Computed values

Compound & Space group & Case & Functional & Remark & Result & experiment \\
\hline
B2 CuZn & - & - & PBE & - & theoretical density 8.253 g/cc; avg. NN distance rNN 2.564 Å; lattice parameter along the a axis 2.960 Å; average of the 8 shortest interatomic distances from the Cu site 2.564 Å & density 8.32 g/cm³ (zhanghengite, calculated from X-ray cell), a = 2.94 Å (β-brass, CsCl type, 298 K) \\
L12 YAl3 & Pm-3m & - & r2SCAN & - & mean density of states in a window of roughly ±0.2 eV centred on EF 0.286 states/eV per atom; Fermi velocity averaged over the Fermi surface 8.562 10⁵ m/s; G_Hill 68.73 GPa; E_VRH 160.9 GPa; elastic constant C11 170.9 GPa; elastic constant C12 36.69 GPa & - \\
ZrVSe3Te & - & 2D sheet & r2SCAN & - & total magnetic moment per atom 0.22 μB/atom & - \\
cobalt mononitride & F-43m & uniaxial [111] strain of -2.4% & LDA & - & mean density of states in a window of roughly ±0.2 eV centred on EF 0.688 states/eV per atom; Fermi velocity averaged over the Fermi surface 5.096 10⁵ m/s; strain energy Es 3.277 meV per atom; uniaxial stress (tension positive) -4.746 GPa & - \\
PtCu2Al6 & P-3m1 & - & PET-OMat-S (machine-learned potential) & without LO-TO splitting & maximum zone-center phonon frequency (no LO-TO splitting) 283 1/cm & - \\
Pb2Hg3SeTe4 & Imm2 & +1.2% [001]/[100] shear strain & PBEsol & - & strain energy Es 0.105 meV per atom; shearing stress 0.087 GPa & - \\
Sr3HfMn2O9 & P4/mmm & - & PBEsol & not the ground state & calculated Eg 0.00 eV & - \\
tetragonal BaO2 & I4/mmm & - & r2SCAN & - & lattice parameter along the a axis 3.809 Å; cell parameter along the c axis 6.858 Å; theoretical density 5.651 g/cc; avg. NN distance rNN 1.889 Å; minimum Ba–neighbor distance d_min 2.683 Å & a = 5.384 Å (CaC2 type, larger face-centred tetragonal cell), density 5.43 g/cm³ (tetragonal) \\
CuPt-ordered InGaP2 & R3m & - & GLLB-SC & - & calculated Eg 1.23 eV & band gap 1.85 eV (CuPt-ordered, 298 K, ordered alloy, smallest gap observed) \\
Ti4V3Mn5 & Amm2 & - & PBE & - & total magnetic moment per atom 0.00 μB/atom & - \\
NaIn & C2/m & - & LDA & - & mean density of states in a window of roughly ±0.2 eV centred on EF 0.450 states/eV per atom & - \\
ordered Hf0.25Ti0.75O2 & Cm & at a pressure of 5 GPa & GFN1-xTB (tight binding) & - & atomic volume 10.8 Å³/atom & - \\